Within rev-vdW-DF2//r²SCAN+rVV10, the reaction HfCl3* + F* + SiCl4(g) → HfCl4* + SiFCl3(g) at a top Hf atom (originally bonded to 5 F and 1 O) on amorphous-phase HfO2, θ(F) = 6.7 nm⁻² (1.19 nm² cell) (remark: not checked against measurements; a state may be metastable; one patch of a glass that a learned potential made; the surface is metastable, as it has a lower form) is found to have a reaction energy of the ligand's uptake of -0.26 eV.
Within r²SCAN+rVV10, the reaction Ti(CF3COO)2* + CF3COOH(g) → Ti(CF3COO)3* + H* (on O) at a top Ti atom (originally bonded to 5 O) on uncovered (110) surface of TiO2 in the rutile structure (1.15 nm² cell) (remark: not checked against measurements; a state may be metastable; sensitive to the slab's thickness) is found to have a reaction energy of the ligand's uptake of -0.76 eV.
The reaction HfH2* + F* + SiH4(g) → HfH3* + SiH3F(g) at a top Hf atom (originally bonded to 6 F) on (100) HfF4 (1.52 nm² cell) was studied in RPBE//r²SCAN+rVV10 (remark: not checked against measurements), where its reaction energy of the ligand's uptake equals 0.82 eV.
The reaction Al(NMe2)2* + F* + HNMe2(g) → Al(NMe2)3* + HF(g) at a top Al atom (originally bonded to 5 F) on α-AlF3(01-12), 5c site (1.92 nm² cell) was studied in HSE06-D3(BJ)//r²SCAN+rVV10 (remark: not checked against measurements; a state may be metastable), where its reaction energy of the ligand's uptake equals 1.26 eV.
The reaction HfCl3* + F* + SiCl4(g) → HfCl4* + SiFCl3(g) at a top Hf atom (originally bonded to 6 F) on amorphous HfOF2 (a-HfOF2) (1.39 nm² cell) was studied in rev-vdW-DF2//r²SCAN+rVV10 (remark: not checked against measurements; a state may be metastable; one site of one small amorphous model), where its reaction energy of the ligand's uptake equals 0.07 eV.
Within r²SCAN+rVV10, the reaction Al(C2H5)* + F* + C2H6(g) → Al(C2H5)2* + HF(g) at a top Al atom (originally bonded to 4 F and 2 O) on amorphous AlOF (in a rebuilt form of the surface, 1.39 nm² cell) (remark: not checked against measurements; a state may be metastable; one site of one small amorphous model) is found to have a reaction energy of the ligand's uptake of 3.05 eV.
The reaction GaCl* + F* + SiCl4(g) → GaCl2* + SiFCl3(g) at a top Ga atom (originally bonded to 3 N and 3 F) on GaN(0001), with three F for every four top Ga atoms (1.40 nm² cell) was studied in r²SCAN+rVV10 (remark: not checked against measurements; the polar slab has an unscreened field), where its reaction energy of the ligand's uptake equals -0.92 eV.
Within rev-vdW-DF2//r²SCAN+rVV10, the reaction HfCl3* + F* + HCl(g) → HfCl4* + HF(g) at a top Hf atom (originally bonded to already come out onto the surface, 6.3 Å from its site, and has 6 F) on fluorinated monoclinic HfO2(-111), with 18.3 F per nm² (in a rebuilt form of the surface, 1.31 nm² cell) (remark: not checked against measurements; a state may be metastable; includes a rearrangement of the surface; the surface has many rebuilt forms, and lower ones may exist; the surface is metastable, as it has a lower form) is found to have a reaction energy of the ligand's uptake of 0.58 eV.
Within ωB97M-V//r²SCAN+rVV10, the reaction Ni* + CH3OH(g) → Ni(OCH3)* + H* (on O) at a top Ni atom (originally bonded to 5 O) on bare NiO(100) surface (1.38 nm² cell) (remark: not checked against measurements) is found to have a reaction energy of the ligand's uptake of 0.45 eV.
The reaction Al(HCOO)* + F* + HCOOH(g) → Al(HCOO)2* + HF(g) at a top Al atom (originally bonded to 3 F and 3 O) on fluorine-passivated α-Al2O3(0001) with 10.2 fluorine atoms per nm² (in a rebuilt form of the surface, 1.37 nm² cell) was studied in rev-vdW-DF2//r²SCAN+rVV10 (remark: not checked against measurements; the starting site has a lower form; the surface has many rebuilt forms, and lower ones may exist), where its reaction energy of the ligand's uptake equals -0.53 eV.
Within HSE06-D3(BJ)//r²SCAN+rVV10, the reaction ZrBr2* + F* + HBr(g) → ZrBr3* + HF(g) at a top Zr atom (originally bonded to 6 F) on β-ZrF4(-111) (1.80 nm² cell) (remark: not checked against measurements; a state may be metastable) is found to have a reaction energy of the ligand's uptake of 0.30 eV.
Within r²SCAN+rVV10, the reaction In* + F* + HCOOH(g) → In(HCOO)* + HF(g) at a top In atom (originally bonded to 3 O and 3 F) on F-covered bixbyite In2O3(111) with 3.4 F atoms per nm² (1.78 nm² cell) (remark: not checked against measurements; a state may be metastable) is found to have a reaction energy of the ligand's uptake of -0.04 eV.